When an unsupported (110) nanosheet comprising 8 cationic layers of m-ZrO2 (P21/c) (3 O replaced by 2 F apiece on each surface per 39 Å² cell) is calculated with r²SCAN+rVV10 (remark: not checked against measurements), the surface excess stress parallel to the cell edge of length 5.29 Å (positive values indicate tension) is -0.60 N/m, the diagonal component of the surface stress tensor perpendicular to the 5.29 Å lattice vector (tension taken as positive) is -1.51 N/m and the absolute in-plane shear surface stress parallel to the 5.29 Å cell edge is 0.21 N/m.